According to DFT-r2SCAN, LaFeH7 (space group R3m) has a net magnetic moment μ of 0.00 μ_B/atom.

Experiment gives NaSbSe2 (β, NaCl type, high-temperature modification, Fm-3m) a density of 4.68 g/cm³ (directly measured, not X-ray density). At the r2SCAN+rVV10 level, NaSbSe2 (space group R-3m, rhombohedral) shows a volumetric mass density of 4.95 g cm⁻³, an E_compound − E_competing phases of 24 meV/atom and a cohesive energy (E_coh) of 3.06 eV per atom.

According to r2SCAN+rVV10, Mg2SnS4 (space group I-4) has a volume per atom of 24.2 Å³ per atom.

According to DFT-PBEsol, SmCuP2 (space group I4/mmm, tetragonal) has a Hubbard-I promotion energy of an f electron into empty conduction states of 5.6 eV.

In the lab, K2CuF4 (tetragonal) shows a density of 3.31 g/cm³ (298 K, X-ray density). According to DFT-PBE, potassium tetrafluorocuprate(II) (space group Cmce, orthorhombic) has a volumetric mass density of 3.13 g cm⁻³, an E_compound − E_competing phases of -12 meV/atom and a cohesive energy (E_coh) of 3.70 eV per atom.

At the DFT-r2SCAN level, GdPdAs (space group R3m, rhombohedral) shows a volume per atom of 20.7 Å³ per atom.

According to DFT-r2SCAN, MnRuF6 (space group R-3, rhombohedral) has a calculated Eg of 0.25 eV.

According to DFT-r2SCAN, Tl5BiO4 (space group P1, triclinic) (treated as non-magnetic) has a volume per atom of 24.2 Å³ per atom.

At the DFT-PBE level, Ba2Ni3Sb4 (space group C2/c, monoclinic) shows a net magnetic moment μ of 0.00 μ_B/atom.

At the HSEsol level, Al2SbAs (space group P-4m2) shows a volume per atom of 25.5 Å³ per atom.

According to DFT-HSE06, CuAs2Cl (space group P21/m) has a calculated Eg of 1.24 eV.

According to DFT-r2SCAN, TlBiF4 (space group Pmn21, orthorhombic) has a volumetric mass density of 8.20 g cm⁻³, an E_compound − E_competing phases of 26 meV/atom and a cohesive energy (E_coh) of 3.68 eV per atom.

At the rev-vdW-DF2 level, thallium(I) difluorophosphate (space group P-1, triclinic) shows a net magnetic moment μ of 0.00 μ_B/atom.

According to DFT-PBE, thorium oxide difluoride (space group P63/mmc, hexagonal) has a net magnetic moment μ of 0.00 μ_B/atom.

At the DFT-r2SCAN level, NaPd4Si4 (space group I422, tetragonal) shows a volume per atom of 17.5 Å³ per atom.

At the DFT-r2SCAN level, CsMnFeN2 (space group I-4m2, tetragonal) shows a volume per atom of 16.4 Å³ per atom.

At the DFT-PBE level, YFeO4 (space group I41/amd, tetragonal) shows a formation energy per atom of -2.12 eV per atom.

According to a learned potential, on a structure that the potential relaxed and DFT didn't, TbMnMoO6 (space group C2/m, monoclinic) has a volume of the MLFF-optimized structure without DFT optimization of 11.39 Å³ per atom, a MLFF formation energy E_form of the MLFF-optimised structure without DFT re-optimisation of -2.459 eV per atom and an energy relative to competing phases from a machine-learning potential, on a geometry optimized with the potential but not with DFT of 161 meV/atom.

At the r2SCAN+D4 level, CPNCl2 (space group Pnma, orthorhombic) shows a formation energy per atom of -0.13 eV per atom.

At the DFT-PBE level, MgPa2O6 (space group P42/mnm, tetragonal) shows a formation energy per atom of -3.37 eV per atom.

At the r2SCANh level, SrSiP2 (space group I-42d, tetragonal) shows a calculated Eg of 2.00 eV.

According to r2SCAN+rVV10, Mn2CoH5O (space group I4mm, tetragonal) has a volumetric mass density of 4.45 g cm⁻³ and a cohesive energy (E_coh) of 3.29 eV per atom.

According to DFT-PBE, Sr2CuTaO6 (space group Fm-3m, cubic) has a volume per atom of 12.6 Å³ per atom.

In the lab, KBO2 (R-3c) shows a density of 2.3 g/cm³ (298 K). At the DFT-PBE level, potassium metaborate (space group R3, rhombohedral) shows a volumetric mass density of 1.71 g cm⁻³, an E_compound − E_competing phases of 58 meV/atom and a cohesive energy (E_coh) of 5.58 eV per atom.